First-principles data

| Formula | Space group | System | Functional | Remark | Calculated height of the onset of absorption above the band gap [eV] | Refractive index at 589 nm | Birefringence at 589 nm | measured |
|---|---|---|---|---|---|---|---|---|
| PtCaF6 | R-3 | gap: HSE06, wavelength: 589, thickness: 500 | an independent-particle absorption spectrum (r²SCAN, shifted to HSE06's gap) | - | 0.08 | 1.60 | 0.020 | - |
| Sr3Al2P4 | C2/c | gap: HSE06, wavelength: 589, thickness: 500 | an independent-particle absorption spectrum (r²SCAN, shifted to HSE06's gap) | - | 0.60 | 3.04 | 0.136 | - |
| ilmenite-type NbLiO3 | - | gap: HSE06, wavelength: 589, thickness: 500 | an independent-particle absorption spectrum (r²SCAN, shifted to HSE06's gap) | - | 0.03 | 2.11 | 0.262 | NbLiO3 (R3c): refractive index = 2.2 (at 1550 nm), size of the birefringence = 0.09 (single crystal, at 589 nm) |
| NdTlSe2 | R-3m | gap: HSE06, wavelength: 589, thickness: 500 | an independent-particle absorption spectrum (r²SCAN, shifted to HSE06's gap) | 4f levels left out | 0.83 | 3.00 | 0.038 | - |